formula  theory  remark  result
amorphous Zn77Sn23 oxide  r²SCAN+rVV10  a learned potential made the glass  harmonic specific heat at 500 K 0.521 kJ/(kg K); harmonic specific heat at 600 K 0.535 kJ/(kg K)
amorphous Se42Ge30Te18P10  r²SCAN+rVV10  a learned potential made the glass  harmonic specific heat at 100 K 0.209 kJ/(kg K); harmonic specific heat at 150 K 0.250 kJ/(kg K); harmonic specific heat at 200 K 0.271 kJ/(kg K); harmonic specific heat at 250 K 0.283 kJ/(kg K); harmonic specific heat at 300 K 0.290 kJ/(kg K); harmonic specific heat at 400 K 0.297 kJ/(kg K)
amorphous Se57S30Ge13  r²SCAN+rVV10  a learned potential made the glass  harmonic specific heat at 100 K 0.246 kJ/(kg K); harmonic specific heat at 150 K 0.300 kJ/(kg K); harmonic specific heat at 200 K 0.331 kJ/(kg K); harmonic specific heat at 250 K 0.349 kJ/(kg K); harmonic specific heat at 300 K 0.360 kJ/(kg K); harmonic specific heat at 400 K 0.372 kJ/(kg K)
amorphous Ge49Te29Se14Si8  r²SCAN+rVV10  a learned potential made the glass  harmonic specific heat at 100 K 0.201 kJ/(kg K); harmonic specific heat at 150 K 0.239 kJ/(kg K); harmonic specific heat at 200 K 0.258 kJ/(kg K); harmonic specific heat at 250 K 0.268 kJ/(kg K); harmonic specific heat at 300 K 0.274 kJ/(kg K); harmonic specific heat at 400 K 0.281 kJ/(kg K)
amorphous In2O3-Ga2O3-SnO2-ZnO (28.3 mol% SnO2, 18.1 mol% Ga2O3 and 14.2 mol% ZnO, balance In2O3)  r²SCAN+rVV10  a learned potential made the glass  harmonic specific heat at 500 K 0.457 kJ/(kg K); harmonic specific heat at 600 K 0.471 kJ/(kg K)
amorphous Hf94Nb6 oxide  r²SCAN+rVV10  a learned potential made the glass  harmonic specific heat at 500 K 0.328 kJ/(kg K); harmonic specific heat at 600 K 0.339 kJ/(kg K)
amorphous HfO2-Al2O3 (27.4 mol% Al2O3, balance HfO2)  r²SCAN+rVV10  a learned potential made the glass  harmonic specific heat at 100 K 0.128 kJ/(kg K); harmonic specific heat at 150 K 0.202 kJ/(kg K); harmonic specific heat at 200 K 0.264 kJ/(kg K); harmonic specific heat at 250 K 0.312 kJ/(kg K); harmonic specific heat at 300 K 0.349 kJ/(kg K); harmonic specific heat at 400 K 0.398 kJ/(kg K)
amorphous Ga2O3-SnO2-ZnO (30 mol% ZnO and 25 mol% Ga2O3, balance SnO2)  r²SCAN+rVV10  a learned potential made the glass  harmonic specific heat at 100 K 0.185 kJ/(kg K); harmonic specific heat at 150 K 0.275 kJ/(kg K); harmonic specific heat at 200 K 0.344 kJ/(kg K); harmonic specific heat at 250 K 0.396 kJ/(kg K); harmonic specific heat at 300 K 0.435 kJ/(kg K); harmonic specific heat at 400 K 0.484 kJ/(kg K)
amorphous Si83Li17 oxide  r²SCAN+rVV10  a learned potential made the glass  harmonic specific heat at 100 K 0.280 kJ/(kg K); harmonic specific heat at 150 K 0.443 kJ/(kg K); harmonic specific heat at 200 K 0.579 kJ/(kg K); harmonic specific heat at 250 K 0.693 kJ/(kg K); harmonic specific heat at 300 K 0.788 kJ/(kg K); harmonic specific heat at 400 K 0.932 kJ/(kg K)
amorphous CaO/P2O5-doped SiO2 (15.2 mol% CaO and 8.7 mol% P2O5)  r²SCAN+rVV10  a learned potential made the glass; the cells have voids  harmonic specific heat at 500 K 0.947 kJ/(kg K); harmonic specific heat at 600 K 1.01 kJ/(kg K)
amorphous Zn0.41In0.38Sn0.21O1.4  r²SCAN+rVV10  a learned potential made the glass  harmonic specific heat at 100 K 0.184 kJ/(kg K); harmonic specific heat at 150 K 0.265 kJ/(kg K); harmonic specific heat at 200 K 0.326 kJ/(kg K); harmonic specific heat at 250 K 0.371 kJ/(kg K); harmonic specific heat at 300 K 0.402 kJ/(kg K); harmonic specific heat at 400 K 0.441 kJ/(kg K)
amorphous TiO2-Nb2O5-Bi2O3-SiO2 (14.1 mol% Nb2O5, 8.6 mol% Bi2O3 and 6.1 mol% SiO2, balance TiO2)  r²SCAN+rVV10  a learned potential made the glass  harmonic specific heat at 500 K 0.596 kJ/(kg K); harmonic specific heat at 600 K 0.618 kJ/(kg K)
amorphous Zr63Si29Y8 oxide  r²SCAN+rVV10  a learned potential made the glass  harmonic specific heat at 500 K 0.612 kJ/(kg K); harmonic specific heat at 600 K 0.638 kJ/(kg K)
amorphous Zn74In26 oxide  r²SCAN+rVV10  a learned potential made the glass  harmonic specific heat at 100 K 0.214 kJ/(kg K); harmonic specific heat at 150 K 0.302 kJ/(kg K); harmonic specific heat at 200 K 0.367 kJ/(kg K); harmonic specific heat at 250 K 0.414 kJ/(kg K); harmonic specific heat at 300 K 0.446 kJ/(kg K); harmonic specific heat at 400 K 0.486 kJ/(kg K)
amorphous Al61Si39 oxide  r²SCAN+rVV10  a learned potential made the glass  harmonic specific heat at 500 K 0.997 kJ/(kg K); harmonic specific heat at 600 K 1.06 kJ/(kg K)
amorphous Ta85W15 oxide  r²SCAN+rVV10  a learned potential made the glass  harmonic specific heat at 500 K 0.351 kJ/(kg K); harmonic specific heat at 600 K 0.364 kJ/(kg K)
amorphous In0.8Zn0.2O1.4  r²SCAN+rVV10  a learned potential made the glass  harmonic specific heat at 500 K 0.431 kJ/(kg K); harmonic specific heat at 600 K 0.442 kJ/(kg K)
amorphous HfO2-GeO2-SiO2 (30 mol% GeO2 and 12 mol% SiO2, balance HfO2)  r²SCAN+rVV10  a learned potential made the glass  harmonic specific heat at 100 K 0.140 kJ/(kg K); harmonic specific heat at 150 K 0.208 kJ/(kg K); harmonic specific heat at 200 K 0.262 kJ/(kg K); harmonic specific heat at 250 K 0.303 kJ/(kg K); harmonic specific heat at 300 K 0.335 kJ/(kg K); harmonic specific heat at 400 K 0.378 kJ/(kg K)
amorphous SnO2-ZnO-In2O3-GeO2 (40.6 mol% ZnO, 6.2 mol% GeO2 and 4.2 mol% In2O3, balance SnO2)  r²SCAN+rVV10  a learned potential made the glass  harmonic specific heat at 500 K 0.481 kJ/(kg K); harmonic specific heat at 600 K 0.496 kJ/(kg K)
amorphous Se48Te47Sb5  r²SCAN+rVV10  a learned potential made the glass  harmonic specific heat at 500 K 0.237 kJ/(kg K); harmonic specific heat at 600 K 0.238 kJ/(kg K)
amorphous Fe60Co24P16  r2SCAN  a learned potential made the glass  harmonic specific heat at 100 K 0.245 kJ/(kg K); harmonic specific heat at 150 K 0.336 kJ/(kg K); harmonic specific heat at 200 K 0.385 kJ/(kg K); harmonic specific heat at 250 K 0.413 kJ/(kg K); harmonic specific heat at 300 K 0.430 kJ/(kg K); harmonic specific heat at 400 K 0.448 kJ/(kg K)
amorphous Fe61Ta20Cr19  r2SCAN  a learned potential made the glass; some cells are partly ordered  harmonic specific heat at 100 K 0.182 kJ/(kg K); harmonic specific heat at 150 K 0.238 kJ/(kg K); harmonic specific heat at 200 K 0.266 kJ/(kg K); harmonic specific heat at 250 K 0.281 kJ/(kg K); harmonic specific heat at 300 K 0.289 kJ/(kg K); harmonic specific heat at 400 K 0.299 kJ/(kg K)
amorphous Si0.89Ca0.11O0.72N0.78  r²SCAN+rVV10  a learned potential made the glass  harmonic specific heat at 500 K 0.944 kJ/(kg K); harmonic specific heat at 600 K 1.01 kJ/(kg K)
amorphous Se62As20In18  r²SCAN+rVV10  a learned potential made the glass  harmonic specific heat at 100 K 0.214 kJ/(kg K); harmonic specific heat at 150 K 0.251 kJ/(kg K); harmonic specific heat at 200 K 0.268 kJ/(kg K); harmonic specific heat at 250 K 0.277 kJ/(kg K); harmonic specific heat at 300 K 0.282 kJ/(kg K); harmonic specific heat at 400 K 0.288 kJ/(kg K)
amorphous Sb20Ge16Se64  r²SCAN+rVV10  a learned potential made the glass  harmonic specific heat at 100 K 0.206 kJ/(kg K); harmonic specific heat at 150 K 0.242 kJ/(kg K); harmonic specific heat at 200 K 0.260 kJ/(kg K); harmonic specific heat at 250 K 0.269 kJ/(kg K); harmonic specific heat at 300 K 0.275 kJ/(kg K); harmonic specific heat at 400 K 0.280 kJ/(kg K)
amorphous Al2O3-HfO2-TiO2 (31.6 mol% Al2O3 and 25 mol% TiO2, balance HfO2)  r²SCAN+rVV10  a learned potential made the glass  harmonic specific heat at 100 K 0.154 kJ/(kg K); harmonic specific heat at 150 K 0.249 kJ/(kg K); harmonic specific heat at 200 K 0.330 kJ/(kg K); harmonic specific heat at 250 K 0.393 kJ/(kg K); harmonic specific heat at 300 K 0.442 kJ/(kg K); harmonic specific heat at 400 K 0.507 kJ/(kg K)
amorphous Zr62Si38  r2SCAN  a learned potential made the glass  harmonic specific heat at 100 K 0.202 kJ/(kg K); harmonic specific heat at 150 K 0.269 kJ/(kg K); harmonic specific heat at 200 K 0.305 kJ/(kg K); harmonic specific heat at 250 K 0.326 kJ/(kg K); harmonic specific heat at 300 K 0.338 kJ/(kg K); harmonic specific heat at 400 K 0.352 kJ/(kg K)
amorphous Sn0.43In0.33Ga0.24O1.715  r²SCAN+rVV10  a learned potential made the glass  harmonic specific heat at 500 K 0.456 kJ/(kg K); harmonic specific heat at 600 K 0.470 kJ/(kg K)
amorphous Zr44La22Si20Hf14 oxide  r²SCAN+rVV10  a learned potential made the glass  harmonic specific heat at 100 K 0.168 kJ/(kg K); harmonic specific heat at 150 K 0.253 kJ/(kg K); harmonic specific heat at 200 K 0.319 kJ/(kg K); harmonic specific heat at 250 K 0.368 kJ/(kg K); harmonic specific heat at 300 K 0.405 kJ/(kg K); harmonic specific heat at 400 K 0.453 kJ/(kg K)
amorphous Zn72Al28 oxide  r²SCAN+rVV10  a learned potential made the glass  harmonic specific heat at 500 K 0.651 kJ/(kg K); harmonic specific heat at 600 K 0.673 kJ/(kg K)
amorphous Ni59Ti25Nb9Zr7  r2SCAN  a learned potential made the glass  harmonic specific heat at 100 K 0.241 kJ/(kg K); harmonic specific heat at 150 K 0.314 kJ/(kg K); harmonic specific heat at 200 K 0.349 kJ/(kg K); harmonic specific heat at 250 K 0.368 kJ/(kg K); harmonic specific heat at 300 K 0.379 kJ/(kg K); harmonic specific heat at 400 K 0.391 kJ/(kg K)
amorphous Fe0.5Ni0.25B0.25  r2SCAN  a learned potential made the glass  harmonic specific heat at 500 K 0.515 kJ/(kg K); harmonic specific heat at 600 K 0.525 kJ/(kg K)